{"formula": "PtPdNi2Si4", "sg": "Pm, No. 6", "case": "-2% isotropic strain within the (100) plane", "xc": "CHGNet 0.3.0 (machine-learned potential)", "atomic volume [Å^3/atom]": 13.5}